Calculated properties

## H-covered Si(001)-(2×1) with rebonded SB step edges, apart from the reacting sites, reaction GeH4(g) → GeH3* + H* (dissociative adsorption) at two neighbouring rebonded atoms at a step's foot (bare Si and bare Si), 4.73 nm² surface cell
r²SCAN+rVV10 results
remark: not checked against measurements
energy of adsorption before reaction, with negative values for bound states: -0.15 eV
reaction energy at the most stable site found, from separated reactants to product: -2.62 eV

## (101)-oriented alpha-cristobalite SiO$_2$ with a silanol number of 4.9 OH/nm2 (all single silanols), reaction O-AlMe2* + NH2 → O-AlMe(CH2)* + NH3 (hydrogen abstraction by a radical; following O-H* + AlMe3 → O-AlMe2* + CH4; the grafted Al is bonded to one O and one OH of the surface), 1.63 nm² supercell
rev-vdW-DF2//r²SCAN+rVV10 results
remark: not checked against measurements; no other adsorption site was searched
energy change on reactant adsorption (adsorbed minus separated): -0.43 eV